Simulation summary

| formula | symmetry | case | functional | shortest F–Al separation, defect charge +2 [angstrom] | magnitude of the F displacement from its lattice site for defect charge +2 [angstrom] | shortest F–Al separation, defect charge 0 [angstrom] | magnitude of the F displacement from its lattice site for defect charge 0 [angstrom] |
|---|---|---|---|---|---|---|---|
| Al2SbAs | P-4m2 | F on As's site, an ordered alloy | HSE06 | 1.89 | 1.11 | 1.88 | 1.36 |